Computed values

According to r²SCAN+rVV10, Br1 Gd1 Si1 [P-3m1] has an enthalpy of formation of -1.37 eV atom⁻¹.

At the r²SCAN level, Ga8 Ni3 Sr3 [Immm] shows an enthalpy of formation of -0.41 eV atom⁻¹.

According to r²SCAN, C3 S6 Ta6 Zr1 [C2/m] has an enthalpy of formation of -1.13 eV atom⁻¹.

At the r²SCAN level, Ga3 Rh2 Ru1 Zr3 [P-62m] shows an enthalpy of formation of -0.82 eV atom⁻¹.

At the r²SCAN+rVV10 level, Br5 In2 Sr1 Tl1 [Cmc2_1] shows an enthalpy of formation of -1.26 eV atom⁻¹.

At the r²SCAN level, Y2ScIr4Ga3 [P-4m2] shows an enthalpy of formation of -0.85 eV atom⁻¹.

According to r²SCAN, V4 W1 [R-3m] has an enthalpy of formation of -0.04 eV atom⁻¹.

At the r²SCAN level, Al5 Cu1 La1 Rh1 [Imm2] shows an enthalpy of formation of -0.64 eV atom⁻¹.

According to r²SCAN, Cs2 Cu1 Fe1 H6 [P-3m1] has an enthalpy of formation of -0.15 eV atom⁻¹.

According to r²SCAN, Au4 Cu15 Ge1 [P4/mmm] has an enthalpy of formation of -0.02 eV atom⁻¹.

According to r²SCAN, Cu1 Sc2 Se1 [Cmcm] has an enthalpy of formation of -1.03 eV atom⁻¹.

At the r²SCAN+rVV10 level, C15H10Cl2N2O2 [P-1] shows an enthalpy of formation of -0.09 eV atom⁻¹.

At the r²SCAN level, O2 Sb1 Sr1 Te1 [Cmcm] shows an enthalpy of formation of -1.76 eV atom⁻¹.

At the r²SCAN level, Sr2CaLaPt [P4/mmm] shows an enthalpy of formation of -0.44 eV atom⁻¹.

At the r²SCAN+U level, CsSrMoF6 [Imma] shows an enthalpy of formation of -3.34 eV atom⁻¹.

At the r²SCAN level, Ir1 Nb1 Ti1 V1 [F-43m] shows an enthalpy of formation of -0.51 eV atom⁻¹.

According to r²SCAN, La4 Mg1 O13 Si3 [P6_3] has an enthalpy of formation of -3.49 eV atom⁻¹.

At the r²SCAN+U level, Er5 O12 V2 [P-1] shows an enthalpy of formation of -3.58 eV atom⁻¹.

According to r²SCAN+U, Cr1 Mn1 O6 Sc2 [P2_1/c] has an enthalpy of formation of -3.04 eV atom⁻¹.

At the r²SCAN level, Cu1 Sn2 Ta1 [P4/nmm] shows an enthalpy of formation of 0.16 eV atom⁻¹.

According to r²SCAN, Ge1 Na2 S5 Ti1 [Cmc2_1] has an enthalpy of formation of -1.14 eV atom⁻¹.

According to r²SCAN, Ca2 O4 Pu1 [Pbam] has an enthalpy of formation of -3.34 eV atom⁻¹.

According to r²SCAN+rVV10, La1 Sr5 Te6 [C2/m] has an enthalpy of formation of -1.98 eV atom⁻¹.

According to r²SCAN+rVV10, Cs3 Pr1 Se6 Sm2 [C2/m] has an enthalpy of formation of -2.03 eV atom⁻¹.